## bare Ru(0001), surface Ru atom (bonded to H and 9 Ru, and to Si of the adsorbate; 0.1 Å above the adsorbate-free surface's top heavy atom) beside reacted SiHMe3 (split into C3H9Si (on Ru) and H (on Ru)), coverage 0.99 per nm²
RPBE ΔSCF on r2SCAN+rVV10 geometries results
remark: its lab check passed, but had no case like this; other products may be lower
core-level Ru 3d5/2 binding energy (from the Fermi level, calibrated to one measured line): 279.62 eV
core-level Ru 3d5/2 binding-energy shift (relative to the substrate's own line): -0.38 eV